Simulation summary

With PBEsol+DMFT, we obtain for palladium sulfide (Pd<sub>2</sub>S) [P6<sub>3</sub>/mmc] a highest long-lived on-site d-electron moment in the paramagnetic (PM) phase of 0.040 Bohr magnetons, a largest equal-time local magnetic moment of any d shell of 0.828 Bohr magnetons and a mass enhancement m*/m of 1.089.